First-principles data

* B1 zirconium carbide, at 1.5 GPa: DFT (LDA) density of states N(E) averaged over approximately E_F ± 0.2 eV 0.151 states/eV per atom, mean carrier speed at the Fermi energy 5.662 10⁵ m/s
* CdCl2-type CdBr2 [R-3m]: DFT (LDA) (remark: doubtful) directional harmonic mean hole mass ⟨1/m_h*⟩⁻¹ 1.032 m0
* magnesium metagermanate (MgGeO3) [R-3c]: DFT-PBEsol polycrystalline shear modulus in the Voigt-Reuss-Hill approximation 54.90 GPa, VRH Young's modulus 140.5 GPa, C11 240.6 GPa, C12 103.8 GPa, C13 46.34 GPa
* MgHgSeTe [R3m]: PET-OMAD-S (machine-learned potential) C44 9.17 GPa, Poisson's ratio from the Hill-averaged bulk and shear moduli 0.381, longitudinal wave speed c_L in a polycrystal 3.049 km s⁻¹, S-wave velocity of the polycrystalline material 1.339 km s⁻¹, Debye temperature derived from elastic moduli 144.0 K
* zinc-blende InP [F-43m], -1.5% uniaxial strain along [001]: PBE+D3 conduction-band effective mass 0.05 m0 [experiment: unstrained InP (F-43m): electron mass 0.078 m_e (Γ valley)]
* AgAl [P-3m1]: DFT (LDA) (remark: without LO-TO splitting) maximum zone-center phonon frequency (no LO-TO splitting) 336 1/cm
* GaAlN2 [P4/mmm], -1% uniaxial strain along [001]: DFT (LDA) wavenumber of the lowest-lying optical phonon at the Brillouin zone centre (negative if imaginary) 237.4 1/cm
* Ga [Cmce]: PET-OMAD-S (machine-learned potential) polycrystalline shear modulus in the Voigt-Reuss-Hill approximation 26.24 GPa, VRH Young's modulus 68.21 GPa, Poisson's ratio from the Hill-averaged bulk and shear moduli 0.300, longitudinal wave speed c_L in a polycrystal 3.890 km s⁻¹, S-wave velocity of the polycrystalline material 2.080 km s⁻¹, Debye temperature derived from elastic moduli 258.8 K [experiment: shear modulus 37.4 GPa, Young's modulus 92.6 GPa (pseudotetragonal, 273 K), Poisson's ratio 0.235, Debye temperature 320 K (orthorhombic)]